crystal & symmetry & case & theory & computed bandgap [eV] \\
\hline
BaSrO2 & R-3m & (11-20) surface, 9.6 Å film & HSE06@PBE & 2.79 \\